First-principles data

pentascandium octachloride in #12 by RPBE//rev-vdW-DF2 (remark: not checked against measurements; has imaginary modes; open d shells are described poorly without a U) → free energy of formation at 200 °C from solid scandium and Cl₂ gas at 1 bar, with harmonic phonons -1.455 eV/atom, free energy of formation at 300 °C from solid scandium and Cl₂ gas at 1 bar, with harmonic phonons -1.406 eV/atom, free energy of formation at 400 °C from solid scandium and Cl₂ gas at 1 bar, with harmonic phonons -1.358 eV/atom
pristine C54 TiSi₂(001), surface Ti atom (bonded to 8 Si; 0.1 Å below the surface's top heavy atom; one of 8 alike) by RPBE ΔSCF on r2SCAN+rVV10 geometries (remark: its lab check passed, but had no case like this; the thin slab distorts; the surface is metastable, as it has a lower form) → Ti 2p3/2 relative binding energy (substrate line set to zero) 0.36 eV
Zn-doped wurtzite BeO with Zn on 33.3% of cation sites, single-domain, fully relaxed Be₃₂Zn₁₆O₄₈ supercell, one special quasi-random structure by r²SCAN (remark: not checked against measurements) → stiffness coefficient C11 324 GPa, stiffness coefficient C12 129 GPa, stiffness coefficient C13 112 GPa, stiffness coefficient C33 346 GPa, stiffness coefficient C44 89 GPa
gas-phase dissociation B(allyl)Me2⁻ → BMe2⁻ + allyl by ωB97M-V//ωB97X-D3(BJ) (remark: not checked against measurements; the ion is at best metastable) → dissociation energy (T = 0 K) 3.06 eV
gas-phase reaction MoCl4(thf)2 + H2 → MoHCl3(thf)2 + HCl, thf: tetrahydrofuran by transition-state theory on r2SCAN-D4//PBE0-D3(BJ) (remark: not checked against measurements; oxidative addition wasn't searched) → log10(k_obs/s⁻¹) under pseudo-first-order conditions, 100 Pa co-reactant, 200 °C -9.8, log10(k_obs/s⁻¹) under pseudo-first-order conditions, 100 Pa co-reactant, 300 °C -7.4, log10(k_obs/s⁻¹) under pseudo-first-order conditions, 100 Pa co-reactant, 400 °C -5.7
gas-phase reaction LaHCl2 → LaCl2 + H by CCSD(T)//PBE0-D3(BJ) (remark: not checked against measurements) → bond dissociation energy at 298 K (as an enthalpy) 288.1 kJ/mol
hydrogenated amorphous silicon carbonitride (SiCN:H) with 21% H (modelled as Si46N32C26H28), one triplet O2 molecule, at one cell's lowest site, centred 2.54 Å from the nearest atom of the undisturbed glass, closest contact O to H 2.47 Å by r2SCAN on r2SCAN+rVV10 geometries (remark: not checked against measurements; the glass is a bond-switching model; the search can miss sites where the gas takes an electron or reacts; for the intact gas, which may also react with the glass) → gas insertion energy E_ins (w.r.t. the free gas, negative for binding) -0.10 eV
initially clean AlN(101̄0) with 9.7 adsorbed HBr molecules per nm², reaction HBr(g) → HBr(surface, split or whole), lateral cell area of 0.93 nm² by rev-vdW-DF2//r2SCAN+rVV10 (remark: not checked against measurements; a rebuilt layer, which a real surface needn't reach) → mean differential reaction energy over the range from zero to this coverage -2.12 eV, interval-averaged reaction energy (coverage from 6.5/nm² to the current coverage) -0.71 eV
initially bare wurtzite ZnO(101̄0) with 6.0 O/nm² each replaced by 2 F, lateral cell area of 1.34 nm² by RPBE//r2SCAN+rVV10 → vacuum-level shift ΔE_vac from the unmodified surface, with the slab-interior potential as reference 1.31 eV
dissociation of Si(CH₃)(OC(CF₃)(CHC(CF₃)(O)))* into SiOC(CF₃)(CHC(CF₃)(O))* and CH₃* on the Ir(111) surface by harmonic transition-state theory on optB88-vdW//rev-vdW-DF2 (remark: the same calculation in rev-vdW-DF2 missed its lab check on barriers) → log10(kf/s⁻¹) at 200 °C -0.5, log10(kf/s⁻¹) at 300 °C 1.9, log10(kf/s⁻¹) at 400 °C 3.6, log₁₀(k_−1/s⁻¹), reverse step, per site with θ = 1 for each reacting adsorbate, T = 300 °C 7.7
metallic rhodium in #225, Mn_Rh–V_Rh, ground-state configuration along the migration path by RPBE (remark: a rival form or path lies close; the same calculation in PBEsol missed its lab check) → relaxation volume -5.3 Å3
Al–Rh pair (neutral atoms, isolated), lowest-lying state found, rV(r)/(Z_1Z_2) in atomic units by scalar-relativistic r2SCAN (remark: not checked against measurements) → V(r)/[Z₁Z₂e²/(4πε₀r)] at a separation of 1.1 Å 0.00753, V(r)/[Z₁Z₂e²/(4πε₀r)] at a separation of 1.2 Å 0.00492, V(r)/[Z₁Z₂e²/(4πε₀r)] at a separation of 1.3 Å 0.00312, V(r)/[Z₁Z₂e²/(4πε₀r)] at a separation of 1.4 Å 0.00187, V(r)/[Z₁Z₂e²/(4πε₀r)] at a separation of 1.5 Å 0.000998, V(r)/[Z₁Z₂e²/(4πε₀r)] at a separation of 1.6 Å 0.000382